Within ωB97M-V//ωB97X-D3(BJ), the gas-phase dissociation MoMe(CO)3⁻ → Mo(CO)3 + CH3⁻ (remark: not checked against measurements; unsure, as CCSD(T) disagrees) is found to have a ΔE_diss(0 K) of 4.36 eV.

Within transition-state theory on optB88-vdW//r2SCAN+rVV10, the reaction MoO2Cl2 → MoOCl2* + O* at a full inhibitor layer of aniline (bound by aniline → C6H6N* + ½ H2; 2.6 per nm²) on bare Mo(110) (1.54 nm² cell, gas at 10 Pa) (remark: not checked against measurements; the adsorbed precursor is ionized, so this holds only at about one per cell; the inhibitors move aside, over an unknown barrier; with estimated vibrations) is found to have an Arrhenius activation energy of the reaction from the adsorbed state at 400 °C of 0.62 eV, a log10 of the forward rate constant from the adsorbed state (s⁻¹) at 400 °C of 6.8 and a log10 of the forward rate per site in s⁻¹ at 400 °C, ignoring the reverse reaction of 2.1.

Aniline adsorbed on β-Si3N4(0001) with 6.0 Si-H and 6.0 NH per nm² (1.50 nm² cell, gas at 10 Pa) was studied in transition-state theory on rev-vdW-DF2//r2SCAN+rVV10 (remark: not checked against measurements), where its log10(equilibrium coverage) of the molecularly adsorbed species at 250 °C, as a fraction of sites and with reactions neglected equals -7.9.

Within DFT-r2SCAN, a Si atom (bonded to 4 O at 1.60 to 1.62 Å; 5.2 Å into the amorphous SiO2 from the electrode's outer plane) in a stack of Mo(110)/amorphous SiO2/Mo(110) with an excess of 1.8 O atoms nm⁻² (remark: one small model of the interface; the stack has a lower, rebuilt form) is found to have a Bader charge on Si in the ground state of 3.37 e and an on-site electron population difference, core-hole state minus ground state, in bands within ~1 eV of E_F of 0.00.

the aqueous cleavage of the Ge-H bond of GeH(GeH3)2-H (a cluster model of germanium) by water (helped by H3PO4) (1 M etchant, +3 explicit H2O, direct reaction, no adduct formed) was studied in ωB97M-V/SMD//B3LYP-D4 (remark: this method missed its lab check; the change with temperature is unreliable; ωB97M-V's barriers for Ge and SiGe are far above those from measured etch rates), where its largest free energy barrier at 80 °C measured from the reactants or any preceding minimum equals 168.7 kJ mol⁻¹, its base-10 logarithm of the per-bond Eyring rate in s⁻¹ at 80 °C and an etchant concentration of 1 mol L⁻¹ equals -12.1, its largest free energy barrier at 160 °C measured from the reactants or any preceding minimum equals 184.7 kJ mol⁻¹ and its base-10 logarithm of the per-bond Eyring rate in s⁻¹ at 160 °C and an etchant concentration of 1 mol L⁻¹ equals -9.3.

the electron-attachment-induced cleavage of vapor-phase HfOI2 into neutral HfI2 and the atomic oxygen anion was studied in ωB97M-V//ωB97X-D3(BJ) (remark: not checked against measurements; spin-contaminated), where its minimum energy thermochemically required for the reaction at 0 K equals 5.85 eV.

The copper–nitrogen complex (Cu_i–N_O) in monoclinic HfO2 [P21/c] (most stable geometry for each charge state) was studied in DD-r2SCAN (remark: the supercell may bias an open shell's anisotropy; not checked against measurements), where its rate of change of the formation energy with equibiaxial tensile strain in (001), charge +1, Fermi level at the top of the valence band equals -161 meV/% and its strain coefficient of the formation energy for uniaxial stress along [100], tension positive, charge state q = +1, E_F = VBM equals -71 meV/%.

the bcc W(110) / B20 CoSi(001) junction (listed from the bottom up, matched at 8:3 surface cells, strained by up to 1.9%, each crystal's close-packed rows turned from the last one's by 10°) was studied in LDA + Landauer transport (remark: the same calculation in r2SCAN missed its lab check on sharp joins of pure metals; an idealized interface; sensitive to the cell, as the crystal has few channels; its magnetic state is unsure), where its RA_↑ equals 40.0 fΩ m² and its RA_↓ equals 40.0 fΩ m².

MoF6 adsorbed on AlN(0001), with NH2 on three in four of the top Al atoms and NH3 on the rest (coverage 1.00 per nm², intact) was studied in RPBE-D3//r2SCAN+rVV10 (remark: not checked against measurements; the gap nearly closes, so it's sensitive to the cell and method; the slab has an unscreened polarization field), where its E_ads (negative for stable adsorption) equals -0.59 eV.

the surface reaction AlHI2_ads → AlHI_ads + I_ads on CoAl(110), Al/Co termination was studied in harmonic transition-state theory on optB88-vdW//rev-vdW-DF2 (remark: the same calculation in rev-vdW-DF2 missed its lab check on barriers; an adsorbate has partly split; the barrier may be too low, as DFT didn't follow the whole path), where its 200 °C forward rate constant, log10(k/s⁻¹) equals 10.9, its 300 °C forward rate constant, log10(k/s⁻¹) equals 11.1 and its 400 °C forward rate constant, log10(k/s⁻¹) equals 11.3.

Within r2SCAN+rVV10, a surface Ru atom (bonded to 6 Al and 4 Ru, and to S of the adsorbate; 0.1 Å above the adsorbate-free surface's top heavy atom; one of 2 alike) beside intact adsorbed MeSH on bare RuAl(110) surface (at a coverage of 1.00/nm²) (remark: at best metastable, as a reacted form is lower) is found to have a smallest bond length d(Ru–Al) of 2.58 Å, a longest Ru–Al bond of 2.71 Å, a minimum bond distance r_min(Ru–Ru) of 2.93 Å, a longest Ru–Ru bond of 3.08 Å and a distance from surface Ru to the bonded S atom of the adsorbate of 2.30 Å.

The reaction SbH3(g) → SbH2* + H* (dissociative adsorption) at the two atoms of one dimer (bare Ge and bare Ge) on otherwise hydrogen-terminated Ge(001) 2x1 surface (slab model with a 2.56 nm² lateral cell) was studied in HSE06-D3(BJ)//r2SCAN+rVV10 with a ωB97M-V cluster correction (remark: not checked against measurements), where its adsorption energy prior to reaction, negative for binding equals -0.86 eV and its reaction energy with the separated reactants as the zero of energy, to the product equals -2.23 eV.

cation-deficient wurtzite AlN with 6.25% of cation sites vacant to compensate Si on 18.8% of cation sites (zero stress, one Al36Si9N48 special quasirandom structure (SQS)) was studied in DFT-r2SCAN (remark: the same calculation in r2SCAN+rVV10 missed its lab check), where its ion-clamped dielectric constant perpendicular to c equals 4.17 and its high-frequency dielectric constant parallel to the c axis equals 4.34.

Within HSE06 on r2SCAN geometries, an H atom (neighbours Ga at 1.58 Å (which has 3 O), Zn at 2.09 Å (4 O); nearest O at 2.68 and 2.85 Å) at interstitial H (charge -1; as H on metal; nearest metals Ga at 1.6 Å, Zn at 2.1 Å, Zn at 3.0 Å, In at 3.2 Å and Zn at 3.3 Å) in amorphous In-Ga-Zn oxide (In:Ga:Zn = 1:1:2) (remark: such values missed their lab check, which had only other elements; a learned potential made the glass; usually not the lowest form at this charge; includes a lasting rearrangement of the glass) is found to have a quadrupolar coupling C_Q(²H) of 0.074 MHz and a quadrupolar asymmetry of 0.14.

Within DFT-HSE06, a near-interface As vacancy at Al2O3 on cation-terminated In0.5Ga0.5As(001) (site bound to 2 Ga and 2 In in In0.5Ga0.5As, 7.9 Å from interface 2, where its lower cation-terminated (001) face meets Al2O3) (remark: one site in one model; one charge is only metastable; the defect moves or rebonds away from this site; includes a wider rearrangement of the stack; not converged with the cell's size; this method missed its lab check) is found to have a thermodynamic charge transition level ε(-2/-3) referenced to the In0.5Ga0.5As valence band maximum of 0.98 eV, an energy from the -2/-3 defect transition level up to the In0.5Ga0.5As CBM of -0.46 eV, an E_t − E_v (-2/-3), a-Al2O3 of 2.87 eV and a (-2/-3) charge transition level below the CBM of amorphous Al2O3 of 2.57 eV.

I loss from SiF2I* to give SiF2* and I* on Si-terminated C49-TiSi2(021) (a axis shortest, b axis longest) was studied in optB88-vdW//rev-vdW-DF2 (remark: not checked against measurements; a pose with a barely broken bond is lower), where its reaction energy E_rxn, non-interacting separate adsorbates equals -0.62 eV.

wurtzite ZnO with In on 4.17% of the cation sites and compensating vacancies on 2.08% of the cation sites (stress-free, one quasi-random Zn45In2O48 cell) was studied in DFT (LDA) (remark: the same calculation in r2SCAN+rVV10 missed its lab check; the gap is narrow, which makes responses unsure), where its ion-clamped dielectric constant perpendicular to c equals 5.23 and its high-frequency dielectric constant parallel to the c axis equals 5.24.

Within DFT-r2SCAN, a substitutional manganese impurity at the gallium site (MnGa) in GaN (most stable geometry for each charge state) (remark: not checked against measurements) is found to have a relaxation volume for q = +1, E_F at the VBM of -0.1 Å^3, a relaxation volume (charge state +1, electron reservoir at the CBM) of 5.6 Å^3, a rate of change of the formation energy with equibiaxial tensile strain in (001), charge +1, Fermi level at the top of the valence band of -64 meV/%, a rate of change of the formation energy with uniaxial-stress tensile strain along [100], q = +1, Fermi energy at the valence band edge, lowest value over orientations of -31 meV/% and a formation energy change per unit tensile strain under [100] uniaxial stress, highest value over orientations, q = +1, E_F at the valence band maximum of -2 meV/%.

Chlorine at an interstitial site (Cl_i) in ceria (CeO2) was studied in DD-RSH-CAM (remark: a lower state may be missing; r2SCAN misplaces the host's 4f levels; this method missed its lab check), where its (+1/+3) transition level above the valence band equals 1.51 eV, its (+1/+3) transition level below the conduction band equals 3.62 eV, its (-1/+1) transition level above the valence band equals 2.04 eV and its (-1/+1) transition level below the conduction band equals 3.09 eV.

Within rev-vdW-DF2//PBE0-D3(BJ), the gas-phase reaction Al(CH3CH(CH2)CH3)2I → Al(CH3CH(CH2)CH3)(CH3)I + CH3CHCH2 (remark: not checked against measurements) is found to have a reaction enthalpy at 298 K of 76.0 kJ mol⁻¹.

silanol-terminated alpha-cristobalite SiO2 (101) surface (4.9 single OH/nm²) after a HCl uptake of 3.7 molecules/nm² (periodic surface cell, 1.63 nm² in area) was studied in r2SCAN+rVV10 (remark: from a provisional projection), where its average ICOHP of the H-O bonds for added H coordinated to 1 O equals -8.34 eV and its avg. H-O bond order from ICOBI, added H on 1 O equals 0.63.

zb-ZnO:Sr with Sr on 8.33% of cation sites (zero stress, one Zn44Sr4O48 special quasirandom structure (SQS)) was studied in r2SCAN+rVV10, where its cell volume per cation equals 24.43 Å^3.

the aqueous cleavage of the Si-Ge bond of SiH2(OH)-GeH3 (a cluster model of SiGe) by HF (3 further explicit waters, etchant at 1 mol/L, associative path) was studied in ωB97M-V/SMD//B3LYP-D4 (remark: this method missed its lab check; in ωB97M-V/SMD it lies below a neighboring minimum, so is no barrier from that side), where its G_rel of the 1st TS (Si–F formation with 2-fold H transfer, 25 °C, separated reactants as reference) equals 53.6 kJ mol⁻¹ and its ΔG‡ of TS3 (step with 2 H transfers) with respect to the separated reactants at 25 °C equals 49.2 kJ mol⁻¹.

An ordered monolayer of the carboxylic acid C19H38O2 (R-COOH → RCOO* + ½ H2, R = octadecyl) on clean Au(111) (4.58 molecules per square nanometre, with 1 in the computational cell) was studied in r2SCAN+rVV10 on rev-vdW-DF2 geometries (remark: not checked against measurements; without the herringbone reconstruction), where its ΔE_rxn per molecule (vs uncoated surface + gas, negative if favourable) equals -1.28 eV and its work function of the unfunctionalized surface equals 5.25 eV.